Calculated properties

r2SCAN+U predicts that rhombohedral Ni10Co5O16 (R-3m, #166) has a shear modulus of 98 GPa and an E of 252 GPa.
r2SCAN+U+rVV10 predicts that monoclinic GeMoO5(010) (P2/c, #13) has an ionization potential (IP) of 8.47 eV.
r2SCAN gives a neutral N vacancy in CuTi35N36 (P4/mmm) (N-rich) a defect formation enthalpy ΔHf of 1.20 eV.
HSE06 gives GaCr2RhO6 (C2/c) a theoretical E_gap of 3.60 eV.
r2SCAN predicts that rhombohedral Ni2Te(0001) (R3m, #160) has a r²SCAN adsorption energy of CO of -1.08 eV.
r2SCAN gives NaMg2Ti2Nb6N11 (R-3m) a V/N of 10.5 A^3/atom.
r2SCAN predicts that rhombohedral SrCe6O12 (R-3, #148) has a shear modulus of 54 GPa and an E of 144 GPa.
r2SCAN+U+rVV10 predicts that hexagonal CuSiO3(10-10) (P63/m, #176) has an ionization potential (IP) of 6.89 eV.
r2SCAN+rVV10 predicts that rhombohedral Mg2CdN2 (R-3m, #166) has an enthalpy of formation of -0.52 eV per atom.
r2SCAN predicts that cubic LaPd3O4 (Pm-3n, #223) has a shear modulus of 45 GPa and an E of 126 GPa.
r2SCAN gives Sr2LaCu2O7 (I4/mmm) a net magnetic moment μ of 0.00 μ_B/atom.
r2SCAN+rVV10 gives cubic AgTe3 (Im-3m, #229) a net magnetic moment μ of 0.00 μ_B/atom.
r2SCAN predicts that monoclinic Cu3Al10Se17(001) (C2, #5) has a surface energy σ of 0.48 J/m2.
r2SCAN+rVV10 predicts that trigonal MgGaS2Cl (P321, #150) has a net magnetic moment μ of 0.00 μ_B/atom.
r2SCAN gives cubic CuSc2Ti6N7 (P4332, #212) an enthalpy of formation of -1.65 eV per atom.
r2SCAN gives rhombohedral Na2Mg3W5N10 (R3m, #160) a net magnetic moment μ of 0.00 μ_B/atom.
RPBE predicts that 3R-AgNiO2(01-12) (remark: relaxed again to a volume 9% larger than its try's) has an adsorption energy of COOH calculated with the RPBE functional of -0.97 eV.
r2SCAN gives NaCu2Ta4O12 (Immm) a calculated density of 8.12 g cm⁻³, a cohesive energy per atom of 6.50 eV per atom and a N(EF) of 0.259 per eV per atom.
r2SCAN predicts that trigonal IrPd12Au3Sb16 (P-3m1, #164) has a V/N of 21.1 A^3/atom.
r2SCAN predicts that orthorhombic CuAu3Al2(120) (Pmn21, #31) (slab: large) has an energy of hydrogen adsorption with the regularized-restored SCAN (r²SCAN) functional of 0.07 eV, a r²SCAN adsorption energy of CO of -0.74 eV and a r2SCAN adsorption energy of H relative to that of CO of 0.81 eV.
r2SCAN predicts that tetragonal KIrO4 (I41/a, #88) has a maximum local magnetic moment of 0.55 μB, a magnetic polarization J of 0.00 T and a lowest energy among non-FM spin configurations, referenced to FM of -8 meV per magnetic atom.
r2SCAN+rVV10 predicts that tetragonal KNaSr2Ru6As6 (P4mm, #99) has a net magnetic moment μ of 0.00 μ_B/atom.
r2SCAN+rVV10 predicts that monoclinic K2Hf3Pd9As3P4(100) (P21/m, #11) has a WF of 3.85 eV.
r2SCAN predicts that Ra5Nb10O19 (I4/mmm) has a calculated density of 8.07 g cm⁻³, an energy relative to competing phases of 18 meV atom⁻¹, a cohesive energy per atom of 6.44 eV per atom and a N(EF) of 0.16 per eV per atom.